Calculated properties

Mo2 Ti3 in R-3m, no. 166 by MACE-MPA-0 (machine-learned potential) -> G_Hill 50.79 GPa, Young's modulus (Voigt–Reuss–Hill average) 136.7 GPa, C11 221.4 GPa, C12 112.8 GPa, C13 109.5 GPa, C33 222.4 GPa
Ga1 Gd3 O6 in Cm, no. 8 by PBEsol -> G_Hill 26.12 GPa, Young's modulus (Voigt–Reuss–Hill average) 67.24 GPa, maximum phonon frequency at Γ (simulation cell) 685.8 cm-1, max. atomic spin moment ms 6.834 μB, isotropic Poisson ratio (VRH) 0.287, polycrystalline longitudinal sound velocity 3.500 km/s
AsNO in I212121 by PET-OMAD-S (machine-learned potential) -> G_Hill 25.42 GPa, Young's modulus (Voigt–Reuss–Hill average) 62.69 GPa, isotropic Poisson ratio (VRH) 0.233, polycrystalline longitudinal sound velocity 4.374 km/s, vt (polycrystal) 2.580 km/s, elastic Debye temperature θD 343.5 K
Ag4 Ge1 Pd4 in I4/mmm, no. 139 by MACE-MPA-0 (machine-learned potential) -> G_Hill 30.97 GPa, Young's modulus (Voigt–Reuss–Hill average) 84.75 GPa, C11 196.3 GPa, C12 61.09 GPa, C13 83.27 GPa, C33 129.7 GPa
Ni1 Pt2 W1 in I-4m2, no. 119 by EAM (force field) (remark: doubtful: it relaxed to a cell whose proportions differ from the given one's by over 8%) -> G_Hill 34.88 GPa, Young's modulus (Voigt–Reuss–Hill average) 99.44 GPa, C11 264.5 GPa, C12 203.5 GPa, C13 221.1 GPa, C33 219.0 GPa
ordered Mg2Sn0.5Si0.5O4 in I-4, no. 82 by MACE-MPA-0 (machine-learned potential) -> G_Hill 35.61 GPa, Young's modulus (Voigt–Reuss–Hill average) 95.73 GPa, C11 126.8 GPa, C12 93.63 GPa, C13 84.06 GPa, C33 144.4 GPa
Ag1 Cd1 Sn2 Sr1 in I-4m2, no. 119 by PET-OMat-S (machine-learned potential) -> G_Hill 13.01 GPa, Young's modulus (Voigt–Reuss–Hill average) 35.47 GPa, C11 65.83 GPa, C12 26.21 GPa, C13 31.83 GPa, C33 80.11 GPa
KRbS in P42/mmc by PET-OMAD-S (machine-learned potential) -> G_Hill 8.51 GPa, Young's modulus (Voigt–Reuss–Hill average) 22.22 GPa, C11 30.27 GPa, C12 15.07 GPa, C13 11.88 GPa, C33 33.62 GPa
ordered In0.5Al1.5PBi in Amm2, no. 38 by PET-OMat-S (machine-learned potential) -> G_Hill 26.48 GPa, Young's modulus (Voigt–Reuss–Hill average) 67.44 GPa, maximum phonon frequency at Γ (simulation cell) 357.8 cm-1, isotropic Poisson ratio (VRH) 0.273, polycrystalline longitudinal sound velocity 4.109 km/s, vt (polycrystal) 2.295 km/s
Ag4 Cu1 Pd1 in Pmmm, no. 47 by PBEsol -> G_Hill 38.35 GPa, Young's modulus (Voigt–Reuss–Hill average) 105.3 GPa, isotropic Poisson ratio (VRH) 0.373, polycrystalline longitudinal sound velocity 4.184 km/s, vt (polycrystal) 1.885 km/s, elastic Debye temperature θD 254.2 K
ordered Cd0.5Zn0.5S0.75Se0.25 in Amm2, no. 38 by PET-MAD-S 1.6 (machine-learned potential) -> G_Hill 22.47 GPa, Young's modulus (Voigt–Reuss–Hill average) 60.28 GPa, isotropic Poisson ratio (VRH) 0.342, polycrystalline longitudinal sound velocity 4.425 km/s, vt (polycrystal) 2.170 km/s, elastic Debye temperature θD 254.8 K
Ag1 Hg2 In1 Se1 Te3 in Cm, no. 8 by PBEsol -> G_Hill 14.16 GPa, Young's modulus (Voigt–Reuss–Hill average) 38.45 GPa, maximum phonon frequency at Γ (simulation cell) 186.4 cm-1, E_mix (ref. AgHg2InSe4 and AgHg2InTe4, both I-42m) 5.263 meV per atom, isotropic Poisson ratio (VRH) 0.358, polycrystalline longitudinal sound velocity 3.025 km/s
Nb4SeS3 in P-6m2 by PET-OMAD-S (machine-learned potential) -> G_Hill 72.85 GPa, Young's modulus (Voigt–Reuss–Hill average) 190.4 GPa, C11 217.2 GPa, C12 114.4 GPa, C13 138.5 GPa, C33 286.2 GPa
CdZnSeTe in R3m by PBEsol -> G_Hill 19.58 GPa, Young's modulus (Voigt–Reuss–Hill average) 52.13 GPa, C11 82.62 GPa, C12 37.50 GPa, C13 33.42 GPa
Ag1 Al1 Hg2 S4 in I-42m, no. 121 by r²SCAN -> G_Hill 16.93 GPa, Young's modulus (Voigt–Reuss–Hill average) 46.65 GPa, C11 79.62 GPa, C12 57.22 GPa, C13 56.63 GPa
ordered Cs0.5Rb0.5NaZr0.5Ti0.5O3 in Amm2, no. 38 by MACE-MPA-0 (machine-learned potential) -> G_Hill 18.95 GPa, Young's modulus (Voigt–Reuss–Hill average) 49.46 GPa, maximum phonon frequency at Γ (simulation cell) 747.3 cm-1, E_mix (ref. CsRbNa2Ti2O6 and CsRbNa2Zr2O6, both Amm2) 6.030 meV per atom, isotropic Poisson ratio (VRH) 0.305, polycrystalline longitudinal sound velocity 4.105 km/s
Li2SnPbSe3 in Cm by PBEsol -> G_Hill 16.20 GPa, Young's modulus (Voigt–Reuss–Hill average) 39.93 GPa, maximum phonon frequency at Γ (simulation cell) 378.6 cm-1, E_mix (ref. Li2Sn2Se3 and Li2Pb2Se3, both C2/m) -1.066 meV per atom, isotropic Poisson ratio (VRH) 0.232, polycrystalline longitudinal sound velocity 2.848 km/s
Ba2MgS2BrCl in I4mm by SevenNet-0 (machine-learned potential) -> G_Hill 10.77 GPa, Young's modulus (Voigt–Reuss–Hill average) 29.18 GPa, maximum phonon frequency at Γ (simulation cell) 291.9 cm-1, E_mix (ref. Ba2MgS2Br2 and Ba2MgS2Cl2, both I4/mmm) -0.935 meV per atom, isotropic Poisson ratio (VRH) 0.354, polycrystalline longitudinal sound velocity 3.546 km/s
Cd1 In1 P1 Se1 in R3m, no. 160 by PET-MAD-S 1.6 (machine-learned potential) -> G_Hill 22.67 GPa, Young's modulus (Voigt–Reuss–Hill average) 60.04 GPa, C11 92.65 GPa, C12 41.02 GPa, C13 35.16 GPa, C33 104.4 GPa
Mn1 Pb1 Rh1 Ti1 in F-43m, no. 216 by MACE-MPA-0 (machine-learned potential) -> G_Hill 35.78 GPa, Young's modulus (Voigt–Reuss–Hill average) 97.70 GPa, C11 136.1 GPa, C12 113.0 GPa, C44 72.78 GPa, isotropic Poisson ratio (VRH) 0.365
Ni1 Sc1 Sn1 in P6_3mc, no. 186 by PET-OMat-S (machine-learned potential) -> G_Hill 45.21 GPa, Young's modulus (Voigt–Reuss–Hill average) 116.9 GPa, C11 180.1 GPa, C12 94.42 GPa, C13 62.51 GPa, C33 102.5 GPa
CdSiP2 chalcopyrite by PET-OMAD-S (machine-learned potential) -> G_Hill 37.84 GPa, Young's modulus (Voigt–Reuss–Hill average) 98.29 GPa, C11 120.5 GPa, C12 64.46 GPa, C13 64.90 GPa, C33 104.5 GPa
ordered In0.2Ga0.8P in Imm2, no. 44 by PET-MAD-S 1.6+D3(BJ) (machine-learned potential) -> G_Hill 45.71 GPa, Young's modulus (Voigt–Reuss–Hill average) 114.7 GPa, maximum phonon frequency at Γ (simulation cell) 380.8 cm-1, isotropic Poisson ratio (VRH) 0.254, Vickers hardness predicted by an empirical model 6.902 GPa, polycrystalline longitudinal sound velocity 5.646 km/s
Ca1 Fe1 Ge2 Ru1 in I-4m2, no. 119 by PET-OMat-S (machine-learned potential) -> G_Hill 40.16 GPa, Young's modulus (Voigt–Reuss–Hill average) 105.5 GPa, C11 142.0 GPa, C12 55.55 GPa, C13 82.46 GPa, C33 121.5 GPa